Calculated properties

Formula, Symmetry, Case, Method, Remark, Impurity solution energy relative to its pure element [eV]
α-diniobium carbide, Pnma, dilute-limit Mo incorporation, DFT (r2SCAN), it replaces Nb; with a chemical potential of -0.29 eV for the replaced atom, 0.20
molybdenum sulfide (Mo15S19), P63/m, dilute-limit Cu incorporation, DFT (r2SCAN), it replaces S; with a chemical potential of -1.47 eV for the replaced atom, 1.23
strontium molybdenum sulfide (SrMo6S8), R-3, dilute-limit Al incorporation, DFT (r2SCAN), it replaces Sr; with a chemical potential of -4.06 eV for the replaced atom, -0.09
orthorhombic Cu2GeSe3, Imm2, dilute Hf solute, DFT (r2SCAN), it replaces Ge; with a chemical potential of 0.0 eV for the replaced atom, -2.41